With r²SCAN+rVV10, we obtain for an Al atom (in C4H10Al; bonded to 2 C, and to 2 O of the surface) of the adsorbed product of the step O-H* + AlEt3 → O-AlEt2* + C2H6 on hydroxylated m-ZrO2(001) at a bridging OH coverage of 7.5 nm⁻² (adsorbed at an areal density of 0.93/nm²) (remark: the product may have lower forms) a bond length d(Al-C) of 1.98 angstrom, a closest Al–O contact distance to the surface of 1.80 angstrom, a largest Al(adsorbate)–O(surface) bond distance of 1.86 angstrom and a height z (z = 0 at the top heavy atom of the adsorbate-free surface) of 1.1 angstrom.
With ωB97M-V//r²SCAN+rVV10, we obtain for the reaction SiH2(g) + Cl* → SiH2Cl* (insertion in a surface bond) at a surface Sn atom next to Ge on chlorine-terminated Ge(001)-2×1 surface (A = 2.56 nm² per surface cell) (remark: not checked against measurements; a lower path may exist; a structure isn't fully relaxed) a transition-state energy relative to the separated reactants of -1.42 eV.
With DFT (r2SCAN), we obtain for a defect pair of W substituting for Hf and interstitial H in monoclinic HfO2 (overall spin moment 0 μB when the defect charge is +3, 1 μB when it is +2) (remark: the pair isn't bound at some charges; such barriers missed their lab check, and real ones can be far lower) a classical electron capture barrier at charge +3 from the configuration coordinate diagram of 0.88 eV and a Marcus-theory energy barrier to electron capture, initial charge +3 of 0.86 eV.
With B3LYP-D4/C-PCM, we obtain for the first intermediate in the aqueous cleavage of the Ge-N bond of GeF3-NH2 (a cluster model of the oxidised surface of a nitride of Ge) by water (3 further explicit waters, in pure water, associative path; at this point: adduct) a distance between the central Ge and the leaving N of 1.823 angstrom, a Ge–O bond distance (new bond) of 1.976 angstrom and an angle θ between the newly formed bond and the bond to the leaving group (LG) of 90 degrees.
With PBEsol ΔSCF on r²SCAN+rVV10 geometries, we obtain for an N atom (bonded to 2 H and C, and to Al of the surface; donating an H bond to O) of intact adsorbed (3-aminopropyl)triethoxysilane on amorphous Al2O3 with 7.2 OH groups/nm² (adsorbed at an areal density of 0.45/nm²) (remark: its lab check passed, but had no case like this; one small patch, and a learned potential made the glass; the surface is metastable, as it has a lower form) a binding energy Eb of the nitrogen 1s level with respect to the vacuum level of the surface without adsorbates (calibrated to one measured line) of 405.19 eV.
With HSE06 at r²SCAN's lattice, we obtain for a defect pair of N substituting for As and a Ga vacancy in zinc-blende GaAs (charge -1, C3v symmetry, local vibrational mode: the 2nd highest of 2) (remark: the ground state's spin is unsure; the cell may be too small) a harmonic vibrational frequency (64-site supercell, single k-point) of 314 1/cm.
Calculations on the aqueous conversion of [Ce(H2NSO3)(H2O)8]²⁺ (tricapped trigonal prismatic, doublet, ligand bound by 1 sulfuryl O) to [Ce(H2NSO3)(H2O)7]²⁺ (dodecahedral, doublet, ligand bound by 1 sulfuryl O) (balanced by liquid water; ligand, in any protonation state: sulfamate) with ωB97M-V/SMD//B3LYP-D4 with 12 explicit outer waters and a learned potential's vibrations (remark: not checked against measurements; unsure by about 10 kJ/mol) yield a standard Gibbs energy difference (products − reactants) at 25 °C of 26.0 kJ mol⁻¹.
With LC-ωPBE-D3(BJ)/SMD//B3LYP-D4, we obtain for the reaction in which OH⁻ cleaves the Ge–N bond of GeF3-NH2, a model fragment of an oxidised germanium nitride surface, in an aqueous medium (explicit solvation by 3 further H2O, 1 mol dm⁻³ etchant, associative mechanism as an alternative to the lowest route found) (remark: this method missed its lab check) a Δ‡G at 25 °C (greatest increase from the reactants or any preceding local minimum) of 51.6 kJ mol⁻¹.
Calculations on CHF3 on bare hex-La2O3(0001) (associative (non-dissociative) adsorption at 0.83 nm⁻²) with ωB97M-V//r²SCAN+rVV10 (remark: not checked against measurements) yield an energy of adsorption, negative when adsorption is favorable of -0.38 eV.
Calculations on the bimolecular gas-phase exchange NbI5 + TiCl4 → NbClI4 + TiCl3I with ωB97X-D3(BJ) yield a relative entropy ΔS of the singlet TS in step 2 of 2 at 298 K and 1 bar (separated reactants as zero) of -187.6 J/(mol K) and a zero-point energy contribution to the transition-state enthalpy relative to the separated reactants (singlet pathway, step 2 of 2) of 2.2 kJ mol⁻¹.
With HSE06 on r²SCAN geometries, we obtain for an O atom (bonded to 1 In and 2 Ga; 3.45 Å from the defect) at interstitial H (charge -1; as a hydroxyl; nearest metals Zn at 2.5 Å, In at 2.5 Å, Zn at 2.5 Å, In at 2.6 Å and Zn at 2.6 Å) in a-InGaZnO4 cooled at a rate of 3 × 10¹² K/s (remark: such values missed their lab check; a learned potential made the glass; it may ionize in a larger cell; metals trap two of the electrons, and in HSE06 such forms are almost never as stable as charge +1; includes a lasting rearrangement of the glass) a C_Q (e²qQ/h) of ¹⁷O of 5.19 MHz.
Calculations on the bimolecular gas-phase exchange WH3Cl3 + BH3 → WH4Cl2 + BH2Cl with collision-limit rate theory on PW6B95-D3(BJ)//ωB97X-D3(BJ) (remark: not checked against measurements; no saddle was found, and the real rate may be far lower; the path was sought to a higher form of the product, so it may be slower) yield an upper bound on log10(k∞/cm³ molecule⁻¹ s⁻¹) at 100 °C of -9.6, an upper bound on log10(k∞/cm³ molecule⁻¹ s⁻¹) at 200 °C of -9.4, an upper bound on log10(k∞/cm³ molecule⁻¹ s⁻¹) at 300 °C of -9.3 and an upper bound on log10(k∞/cm³ molecule⁻¹ s⁻¹) at 400 °C of -9.2.